{"formula": "orthorhombic chromium oxide (CrO3)", "sg": "Ama2", "case": "uniaxially strained by +1% along [100]", "xc": "r2SCAN+D3(BJ)", "remark": "doubtful", "calculated smallest direct gap [eV]": 2.082, "experimental value": "unstrained CrO3 (Ama2): band gap 2.0 eV"}
{"formula": "tetragonal Fe-Pt-Pd compound Fe6PtPd", "sg": "P4/mmm", "xc": "DFT-PBEsol", "density [g/cm³]": 10.66, "mean distance to the nearest neighbour [Å]": 2.596, "lattice constant a [Å]": 3.671, "lattice constant c [Å]": 7.356, "mean distance from the Pd site to its 12 nearest neighbours [Å]": 2.596}